Calculated properties

We ran LAK on r²SCAN geometries on a Zn atom (bonded to 4 O; 3.67 Å from the defect) at interstitial H (charge -1; as H on metal; nearest metals Zn at 1.6 Å, Ga at 2.2 Å, Ga at 2.6 Å, Ga at 3.0 Å and Zn at 3.1 Å) in amorphous In-Ga-Zn oxide (In:Ga:Zn = 1:1:4) (remark: such values missed their lab check; a learned potential made the glass; usually not the lowest form at this charge; includes a lasting rearrangement of the glass) and found that its ⁶⁷Zn quadrupolar coupling constant C_Q is 18.1 MHz.
We ran binary-encounter-Bethe (BEB) theory on G0W0 levels//ωB97X-D3(BJ) on gaseous SeH(OEt) (name: ethoxohydridoselenium) (remark: not checked against measurements) and found that its electron-impact total ionization cross section (TICS) at 10 eV is 0.174 Å², its electron-impact total ionization cross section (TICS) at 12 eV is 0.692 Å², its electron-impact total ionization cross section (TICS) at 15 eV is 1.97 Å², its electron-impact total ionization cross section (TICS) at 20 eV is 4.64 Å², its electron-impact total ionization cross section (TICS) at 30 eV is 8.49 Å² and its electron-impact total ionization cross section (TICS) at 50 eV is 11.6 Å².
We ran HSE06 hybrid DFT on a pair made of H at an interstitial site and a S-for-O substitution in quartz (silica) (P3221) (charge 0, spin 1/2, about C1 symmetry, nucleus: H with 1 S at 2.21 Å, 3 O at 2.40 to 2.48 Å and 1 Si at 2.53 Å, part of the defect and with the most spin) (remark: this charge is never the stable one) and found that its ¹H isotropic hyperfine coupling constant is 1277 MHz, its electron–nuclear dipolar coupling A_dip of ¹H (A∥ = A_iso + 2A_dip) is -3.69 MHz, its Voronoi spin population of the atom is 0.722 electrons, its s-orbital spin population in the atom's PAW sphere is 0.340 electrons and its atomic p spin population ρp (PAW sphere) is 0.001 electrons.
When In2O3:Sb (Ia-3, [Sb] = 4.8×10²⁰ cm⁻³, 1.56% of In sites) (periodically repeated neutral dopants, site with 6 O neighbors, r2SCAN lattice constants of the pristine host, no SOC) is calculated with TASK on r²SCAN geometries (remark: not checked against measurements), the band velocity at EF normalised to the undoped value after correction for band folding by the dopant array is 1.04, the unfolded spectral weight at the Fermi wave vector kF is 89 %, the site-projected band weight on Sb (Fermi surface) is 3.7 % and the projected weight of the undoped band on the atom to be replaced, at the Fermi surface is 0.9 %.
When gaseous AlC6H16N in the saturated vapor over solid Al2(NiPr2)2H4 (molecular crystal, sp. gr. C2/c, Z(primitive) = 2) is calculated with PBE0-D4//rev-vdW-DF2 (remark: the same calculation in rev-vdW-DF2 missed its lab check on differences between like compounds; melting and decomposition are ignored; this method overstates metal-organics' vapor pressures, on average over tenfold), the mole fraction in the saturated vapor at a total pressure of 1 Torr is 5.1e-07.
We ran HSE06 ΔSCF on r²SCAN+rVV10 geometries on a Si atom (in Cl2Si; bonded to 2 Cl, and to 2 O of the surface) of reacted SiCl4 (split into Cl2Si (on O) and 2 × Cl (on Ga)) on bare β-Ga2O3 (010) surface (at a coverage of 0.73/nm²) (remark: not checked against measurements; the surface is metastable, as it has a lower form; other products may be lower) and found that its ΔEB(Si 2p3/2) relative to Si bound to 4 Cl in SiCl4(g) is -1.50 eV.
We ran r2SCAN meta-GGA on an In atom (bonded to 5 O; 3.88 Å from the defect) at an O vacancy holding one H (charge +1; as H on metal; the missing O was bonded to 1 In and 2 Ga; nearest metals Ga at 1.9 Å, Ga at 2.5 Å, In at 2.6 Å, In at 2.9 Å and Ga at 3.6 Å) in amorphous indium-gallium oxide (2:1 In:Ga) (remark: such values missed their lab check, which had only other elements; a learned potential made the glass) and found that its ¹¹⁵In C_Q is 146 MHz and its quadrupolar asymmetry parameter ηQ is 0.88.
When Mg on B's site next to interstitial H in h-BN (P63/mmc) (at the measured lattice, charge 0, atom: N with 1 H at 1.02 Å, 2 B at 1.45 Å and 1 Mg at 2.10 Å, 1.0 Å from the defect) is calculated with PBEsol ΔSCF on r²SCAN geometries (remark: such values missed their lab check), the EB(N 1s) − EB(N 1s, perfect crystal) is 0.38 eV.
When an In atom (in C2H6In; bonded to 2 C, and to 2 O of the surface) of the adsorbed product of the step InMe3 → InMe2* + Me* on Mo(110), with half a layer of O in threefold hollows (2×1) (coverage 0.89 per nm²) is calculated with PBEsol ΔSCF on r²SCAN+rVV10 geometries (remark: not checked against measurements; the product may have lower forms), the work-function-corrected In 3d5/2 core-level shift relative to In bonded to 3 C in gaseous InMe3 (adsorbate-free surface Φ added) is -0.27 eV.
We ran RPBE ΔSCF on r²SCAN+rVV10 geometries on a Cl atom (bonded to Al of the surface; one of 2 alike) of intact adsorbed Si2Cl6 on clean Al(111) (at a coverage of 0.91/nm²) (remark: not checked against measurements; partly dissociated, with a bond stretched by over 18%; at best metastable, as a reacted form is lower) and found that its BE(Cl 2p3/2) + Φ(adsorbate-free surface) − BE(Cl 2p3/2, Cl bonded to Si in Si2Cl6 gas) is -3.64 eV.
When the aqueous cleavage of the Si-H bond of SiF3-H by F⁻ with NH4⁺ (extra explicit H2O: 3, etchant: 1 mol/L, preassociated, mechanism: associative) is calculated with LC-ωPBE-D3(BJ)/SMD//B3LYP-D4 (remark: this method missed its lab check), the complexation free energy at 25 °C (reactant complex minus separated reactants) is 31.7 kJ mol⁻¹, the ΔG for forming the first intermediate, an adduct, from the separate reactants at 25 °C is -26.4 kJ mol⁻¹, the free energy of the second transition state (formation of the Si–O bond) relative to the isolated reactants at 25 °C is -8.1 kJ mol⁻¹, the Gibbs energy ΔG of the 2nd intermediate (addition complex) relative to the infinitely separated reactants at 25 °C is -13.1 kJ mol⁻¹, the Gibbs energy of the third transition state relative to the separated reactants (Si-H breaks and 3 H transfers, 25 °C) is 35.4 kJ/mol and the Gibbs free energy of the product complex relative to the separated reactants at 25 °C is -112.0 kJ mol⁻¹.
We ran RPBE ΔSCF on r²SCAN+rVV10 geometries on a surface Cu atom (bonded to 9 Cu, and to La of the adsorbate; level with the adsorbate-free surface's top heavy atom; one of 4 alike) beside reacted LaCp3 (split into C10H10La (on Cu) and C5H5 (on Cu)) on clean Cu(111) (at a coverage of 1.14/nm²) (remark: its lab check passed, but had no case like this; other products may be lower) and found that its BE(Cu 2p3/2) relative to the Fermi edge with single-line experimental calibration is 932.63 eV and its binding energy offset of the copper 2p3/2 photoemission peak from the substrate's own peak is -0.18 eV.